compound; space group; case; functional; electron-phonon resistivity at 300 K [μΩ cm]
WMo3C4; No. 25; -; DFT (r2SCAN); 9.5
YScCTe; No. 186; with the lattice vectors of YScCSe; DFT (PBEsol); 30.2
SrLaSi2; Cmcm; -; DFT (r2SCAN); 46.5
Ba2CaAu; No. 123; with the lattice vectors of Ba2SrAu; DFT (r2SCAN); 37.8